Computed values

1. TaWMo2P4 (Pmm2, No. 25), -0.8% biaxial strain in the (001) plane: r²SCAN density of states within about 0.2 eV of the Fermi level 0.354 states/eV per atom, energy relative to the unstrained cell 2.912 meV/atom, mean in-plane stress, positive in tension -3.887 GPa
2. NiCu7 (C2/m, No. 12): r²SCAN density of states within about 0.2 eV of the Fermi level 0.362 states/eV per atom
3. HfTaTi2Si4 (Pmmm, No. 47): vdW-DF-cx density of states within about 0.2 eV of the Fermi level 0.563 states/eV per atom
4. Sr2RuNbO6 (P4/mmm, No. 123), +2% uniaxial strain along [110], other dimensions held: PW91 density of states within about 0.2 eV of the Fermi level 0.239 states/eV per atom, largest spin moment on one atom 0.913 μB
5. CsCl-type MgPd, +3% uniaxial strain along [001]: LAK density of states within about 0.2 eV of the Fermi level 0.394 states/eV per atom, mean Fermi velocity 6.562 10⁵ m/s, uniaxial stress, positive in tension -0.702 GPa
6. TlMnLaMoO6 (F-43m, No. 216), on the lattice of TlMgLaMoO6: LDA density of states within about 0.2 eV of the Fermi level 0.343 states/eV per atom, spin polarisation near the Fermi level 10.31 %, largest spin moment on one atom 3.949 μB
7. HfCoNiSi2 (I-4m2, No. 119): PBEsol density of states within about 0.2 eV of the Fermi level 0.751 states/eV per atom
8. PtTi3SiGe3 (Pm, No. 6), on the lattice of PtNi3SiGe3: LDA density of states within about 0.2 eV of the Fermi level 0.725 states/eV per atom
9. theta-tantalum nitride (P-6m2, No. 187), +1.2% uniaxial strain along [0001]: r²SCAN density of states within about 0.2 eV of the Fermi level 0.027 states/eV per atom, energy relative to the unstrained cell 3.851 meV/atom, uniaxial stress, positive in tension 9.485 GPa
10. ordered Ba0.5Sr0.5NbO3 (P4/mmm, No. 123): rSCAN (remark: doubtful) density of states within about 0.2 eV of the Fermi level 0.262 states/eV per atom
11. potassium hexachloromolybdate(IV) (Fm-3m, No. 225): LDA density of states within about 0.2 eV of the Fermi level 0.462 states/eV per atom, spin polarisation near the Fermi level 99.79 %, largest spin moment on one atom 1.562 μB
12. anti-NiAs-type niobium nitride: optB88-vdW density of states within about 0.2 eV of the Fermi level 0.198 states/eV per atom, mean Fermi velocity 4.633 10⁵ m/s
13. NaZn3B (P6/mmm, No. 191), at 6 GPa: BLYP (remark: doubtful) density of states within about 0.2 eV of the Fermi level 0.258 states/eV per atom
14. ordered Hf0.5Ti0.5IrSi2 (Pm, No. 6), -3% uniaxial strain along [010]: PBEsol density of states within about 0.2 eV of the Fermi level 0.551 states/eV per atom, energy relative to the unstrained cell 5.952 meV/atom, uniaxial stress, positive in tension -4.044 GPa
15. WTiO4 (Cmmm, No. 65): PBE density of states within about 0.2 eV of the Fermi level 0.624 states/eV per atom, shear modulus (Hill average) 110.0 GPa, Young's modulus (Hill average) 285.4 GPa
16. Fe2Co3Ni3 (Fmmm, No. 69): PBEsol density of states within about 0.2 eV of the Fermi level 0.836 states/eV per atom, spin polarisation near the Fermi level -59.21 %, largest spin moment on one atom 2.654 μB
17. B31 nickel monosilicide, +3% shear strain between [010] and [100]: PBE density of states within about 0.2 eV of the Fermi level 0.265 states/eV per atom
18. TaCo2Sn (Fm-3m, No. 225): r²SCAN density of states within about 0.2 eV of the Fermi level 0.392 states/eV per atom, mean Fermi velocity 3.104 10⁵ m/s, spin polarisation near the Fermi level 32.98 %, largest spin moment on one atom 1.458 μB
19. NbPtS4 (P2/m, No. 10): PBE density of states within about 0.2 eV of the Fermi level 0.607 states/eV per atom
20. Ta2NbC3 (Amm2, No. 38): PBEsol density of states within about 0.2 eV of the Fermi level 0.798 states/eV per atom
21. HfCoNi2Si4 (Pm, No. 6), +1% uniaxial strain along [100]: PBEsol density of states within about 0.2 eV of the Fermi level 0.436 states/eV per atom, energy relative to the unstrained cell 0.341 meV/atom, uniaxial stress, positive in tension 1.032 GPa
22. ordered Sn3P0.5As1.5 (R-3m, No. 166), at 1 GPa: PBEsol (remark: doubtful) density of states within about 0.2 eV of the Fermi level 0.288 states/eV per atom
23. TiNbO4 (Cmmm, No. 65), -2.25% uniaxial strain along [100], other dimensions held: r²SCAN density of states within about 0.2 eV of the Fermi level 0.541 states/eV per atom, energy relative to the unstrained cell 9.648 meV/atom, uniaxial stress, positive in tension -12.81 GPa
24. CrVS4 (P-6m2, No. 187), +4.5% shear strain between [11-20] and [0001]: vdW-DF-C09 density of states within about 0.2 eV of the Fermi level 0.454 states/eV per atom, spin polarisation near the Fermi level -13.45 %, largest spin moment on one atom 0.361 μB, energy relative to the unstrained cell 1.871 meV/atom, shear stress 0.755 GPa